First-principles data

compound  symmetry  system  theory  remark  result  expt.
ScRh₂Pt  P4/mmm  Ti at the Sc position, 1 in 8  HSE  -  electronic density of states near the Fermi level (within about 0.4 eV) 0.586 states/eV per atom  -
WCu₄Al₃  P4/mmm  -  EAM (force field)  doubtful: it relaxed to a cell whose proportions differ from the given one's by over 8%  incompressibility 109 GPa  -
ScAgGa  Immm  (100) slab, 8.9 Å film  HSE  doubtful: it includes the strain energy of another functional's geometry  surface formation energy 1.41 J/m2  -
Y₂ZnAl  P4/mmm  (110) slab, 5.0 Å film  WC  doubtful  electronic density of states near the Fermi level (within about 0.2 eV) 1.138 states/eV per atom  -
MnPt₅P  P4/mmm  neutral native P interstitial, 28-atom cell  r²SCAN  -  electronic density of states near the Fermi level (within about 0.4 eV) 0.315 states/eV per atom; spin polarization near E_F 3.76 %; total spin magnetic moment of the cell 18.19 μ_B; maximum local spin moment 4.233 μ_B  -
Pb₂SSe  I4₁/amd  (110) slab, 6.4 Å film  LAK  doubtful: it includes the strain energy of another functional's geometry  surface formation energy 0.58 J/m2  -
PdCuAl₂  Fm3̄m  (110) slab, 12.7 Å film  HSE  -  electronic density of states near the Fermi level (within about 0.2 eV) 0.249 states/eV per atom  -
Nb₂RhAl₃  P6₃/mmc  neutral Rh on the Al site, 36-atom cell, from the pure elements  r2SCAN+SOC  -  E_f 0.46 eV  -
Sr₂PdAg  P4/mmm  (110) slab, 10.6 Å film  r²SCAN  -  surface formation energy 0.57 J/m2  -
Zr₂WTiTe₈  P1̄  -  r2SCAN+rVV10  -  electronic density of states near the Fermi level (within about 0.4 eV) 0.515 states/eV per atom  -
lithium cobalt phosphate (LiCoPO₄)  C2/c  -  PBEsol+DMFT  -  highest long-lived on-site d-electron moment in the paramagnetic (PM) phase 2.886 μ_B; max. instantaneous d moment 2.905 μ_B  -
CaRuAsF  P4/nmm  (100) surface, 4.0 Å film  rev-vdW-DF2  doubtful: it includes the strain energy of another functional's geometry  surface formation energy 1.29 J/m2  -
Ba₂SrReO₆  I4/m  -  r²SCAN  doubtful: the cell and its end members may not have kept one structure  enthalpy of mixing ΔH_mix from the I4/m end members Ba₃ReO₆ and Sr₃ReO₆ -79.05 meV per atom  -
InGa₅P₂As₄  Pm  -  r²SCAN  -  avg. distance from In to its 4 NNs 2.554 Å; avg. distance from Ga to its 4 NNs 2.436 Å  -
bixbyite indium oxide  Ia3̄  -  RS-DDH  -  calculated width of the largest electronic gap close to E_F 3.144 eV; calculated E_gap (HOMO-LUMO) 3.144 eV  optical gap = 3.7 eV
Ge₂S₃Se  Cm  P at the S position (site 2 of 3), 16.7% P  DFT-LDA  -  total spin magnetic moment of the cell 1 μ_B; maximum local spin moment 0.673 μ_B  -
FeCo3Ga2  P4/mmm  -  HSE12s  -  calculated band gap 0.00 eV  -
TiFe₂In  P4/mmm  (110) slab, 6.4 Å film  PBEsol+DMFT  -  highest long-lived on-site d-electron moment in the paramagnetic (PM) phase 1.267 μ_B; max. instantaneous d moment 2.096 μ_B; m*/m_band 2.297  -
RbNaMg₂P₂  P4mm  neutral vacancy on the P sublattice (site 1 of 2), 24-atom cell  DFT-LDA  doubtful  total spin magnetic moment of the cell 0.000 μ_B; maximum local spin moment 0.000 μ_B  -
MgYAu2Zn2  P-3m1  -  GGA-PBEsol  -  formation energy -0.57 eV/atom  -
BaSrBiF₂  I4mm  neutral vacancy on the Ba sublattice, 25-atom cell, from the pure elements  BEEF-vdW  doubtful: it includes the strain energy of another functional's geometry  E_f 3.52 eV  -
Ca₄LaB₃O₁₀  Cm  S at the O position (site 2 of 6), 1 in 20  SCAN+rVV10  doubtful: it includes the strain energy of another functional's geometry  substitution energy E_sub 3.98 eV  -
Y₂FeC₂  C2/m  -  r²SCAN  doubtful  incompressibility 104 GPa  -
Sc₈Rh₄Co₂NiPd  P2/m  -  GGA-PBEsol  -  formation energy -0.74 eV/atom  -